| Crystal | Space group | Case | Theory | Remark | Result |
|---|---|---|---|---|---|
| Ga2Al3As4Sb | Imm2, No. 44 | neutral interstitial fluorine atom, 30-atom cell | HSE06 | - | calculated max. energy gap near EF 1.114 eV; calculated energy gap between occupied and unoccupied states 0.000 eV |
| Co3N | P6322, No. 182 | germanium substitutional on cobalt, 1 in 18 | r2SCAN | doubtful | substitutional energy 0.91 eV |
| PtPd9Au2 | P4/mmm, No. 123 | neutral gold-site vacancy, 24-atom cell, from the pure elements | TM | doubtful: it includes the strain energy of another functional's geometry | E_f 2.14 eV |
| SrLa2InN | P2/m | Ga substituting for In, 1 in 6 | HSE06 | - | DOS near EF (about ±0.4 eV) 0.386 states/eV per atom |
| Y4AuCu2Zn | R-3m, No. 166 | lithium substitutional on gold, 1 in 4 | r2SCAN | - | unit cell dimension a 4.983 Å; cell parameter along the c axis 24.45 Å; avg. dopant–NN distance (8 neighbors) 3.092 Å; volume change per atom 0.239 % |
| ordered WS1.5Te0.5 | P2/m, No. 10 | 2D sheet, 1 layer | HISS | doubtful | E_vac − E_VBM 5.34 eV |
| Mn2FeGaC | P2/m, No. 10 | boron substitutional on carbon, 1 in 6 | PET-OMat-S (machine-learned potential) | - | substitutional energy 0.33 eV |
| Mo6CoAg | Pm-3, No. 200 | platinum substitutional on silver, 1 in 4 | HSE12s | - | DOS near EF (about ±0.4 eV) 0.557 states/eV per atom; degree of spin polarisation around EF 2.46 %; highest spin moment of any atom 2.619 μ_B |
| (0 1 0) Zr3C2O surface | C2/m, No. 12 | 9.8 Å film | HSE06 | - | DOS near EF (about ±0.2 eV) 0.295 states/eV per atom |
| Ca2MnPd9 | P4/mmm, No. 123 | neutral palladium-site vacancy (site 1 of 4), 24-atom cell | r2SCAN | - | average outward breathing displacement of the defect's nearest neighbours -0.066 Å; maximum displacement of a host atom from its unrelaxed position 0.100 Å |
| U4CoPt3Sn2 | Amm2 | - | rVV10 | doubtful | magnetic moment 0.77 μB per atom |
| CaNiSb2 | P4/nmm, No. 129 | - | PBEsol | - | calculated Eg 0.00 eV |